First-principles data

Hf₂ReMn₃ in P6₃/mmc / DFT (r2SCAN) / K0: 144 GPa